{"formula": "Sc2InN3 (010) surface", "sg": "Pmmn", "case": "thickness t = 9.1 Å", "xc": "hybrid DFT (HSE06)", "average nearest-neighbor distance [Å]": 2.214, "z_max − z_min of the slab's atomic positions [Å]": 6.903, "minimum nearest-neighbour distance [Å]": 2.164}
{"formula": "Hf3NbMo2N6", "sg": "R3", "case": "W-for-Nb substitution (W_Nb), substituted fraction x = 1/4", "xc": "optB88-vdW", "D(E) averaged from about 0.4 eV below to about 0.4 eV above E_F [states/eV per atom]": 0.275}